At the DFT-r2SCAN level, CuAuSn in #129 shows an enthalpy of formation of 0.04 eV per atom.
According to SevenNet-0+D3(BJ) (machine-learned potential), Pb$_{2}$GeSiO$_{8}$ in #12 has an enthalpy of formation of -1.44 eV per atom.
According to DFT-r2SCAN, Cd2Mg2SeTe3 in R3m has an enthalpy of formation of -0.88 eV per atom.
According to DFT (LDA), Cd$_{2}$SO in #8 has an enthalpy of formation of -0.87 eV per atom.
At the SevenNet-l3i5 (machine-learned potential) level, Ba3HfSn2O9 in P-3m1 shows an enthalpy of formation of -2.60 eV per atom.
At the r2SCAN+D3(BJ) level, MgScMoO$_{4}$ in #74 shows an enthalpy of formation of -2.77 eV per atom.
According to DFT-PBEsol, Au2Ag2In in C2/m has an enthalpy of formation of -0.12 eV per atom.
According to N12, Rh$_{5}$Ge$_{3}$ in #65 has an enthalpy of formation of -0.58 eV per atom.
According to DFT-PBEsol, AgAuCuSbTe4 in P222 has an enthalpy of formation of 0.03 eV per atom.
According to rVV10, Pt2Br5ClI2 in Cm has an enthalpy of formation of -0.57 eV per atom.
At the SevenNet-l3i5 (machine-learned potential) level, Cs$_{5}$NaH$_{4}$F$_{2}$ in #65 shows an enthalpy of formation of -0.92 eV per atom.
At the AM05 level, YAlC in #63 shows an enthalpy of formation of -0.41 eV per atom.
According to optB88-vdW, Pt$_{4}$Pd$_{4}$MgCd in #12 (remark: doubtful: it includes the strain energy of another functional's geometry) has an enthalpy of formation of -0.31 eV per atom.
According to DFT-r2SCAN, HfNbAg in P4/nmm has an enthalpy of formation of -0.07 eV per atom.
At the MACE-MPA-0 (machine-learned potential) level, ScGa2AlSb4 in C2/m shows an enthalpy of formation of -0.15 eV per atom.
At the TPSS level, Nb$_{2}$Mo$_{3}$Si in #65 (remark: doubtful: it includes the strain energy of another functional's geometry) shows an enthalpy of formation of -0.17 eV per atom.
According to DFT-r2SCAN, ScNbMn$_{2}$ in #123 has an enthalpy of formation of 0.00 eV per atom.
At the PET-OMAD-S (machine-learned potential) level, CsRbCa$_{2}$AsSb in #99 shows an enthalpy of formation of -0.84 eV per atom.
At the WC level, In$_{4}$Al$_{2}$PAs$_{5}$ in #156 (remark: doubtful: it includes the strain energy of another functional's geometry) shows an enthalpy of formation of -0.28 eV per atom.
According to PET-OMat-S+D3(BJ) (machine-learned potential), Au$_{2}$InGaSe$_{4}$ in #82 has an enthalpy of formation of -0.26 eV per atom.
At the PET-OMat-S (machine-learned potential) level, Mg$_{4}$TaNbN$_{6}$ in #5 shows an enthalpy of formation of -1.10 eV per atom.
At the DFT-PBEsol level, Pb$_{2}$Sn$_{2}$HgS$_{5}$ in #8 shows an enthalpy of formation of -0.44 eV per atom.
At the RPA@r2SCAN level, AgPN$_{2}$ in #122 shows an enthalpy of formation of -0.06 eV per atom.
At the DFT-HSE06 level, RbLiAg$_{2}$Te$_{2}$ in #164 shows an enthalpy of formation of -0.72 eV per atom.
At the r2SCAN+rVV10 level, Ni$_{4}$CdSb in #12 shows an enthalpy of formation of 0.06 eV per atom.
According to AM05, AuCd$_{2}$Ga in #160 has an enthalpy of formation of -0.01 eV per atom.
At the PET-MAD-S 1.6 (machine-learned potential) level, CaLaIrCu in #38 shows an enthalpy of formation of -0.46 eV per atom.
At the DFT-r2SCAN level, SrAgSb in #194 shows an enthalpy of formation of -0.88 eV per atom.
At the DFT-HSE06 level, NiAlGe in P4/nmm (remark: doubtful: it includes the strain energy of another functional's geometry) shows an enthalpy of formation of -0.40 eV per atom.
At the DFT-HSE06 level, BSi$_{2}$As in #122 (remark: doubtful: it includes the strain energy of another functional's geometry) shows an enthalpy of formation of -0.10 eV per atom.
According to MACE-MPA-0 (machine-learned potential), Pb$_{9}$Te$_{2}$Se in #12 has an enthalpy of formation of -0.07 eV per atom.
According to r2SCAN+rVV10, Cd$_{2}$MnI$_{5}$Cl in #8 has an enthalpy of formation of -1.09 eV per atom.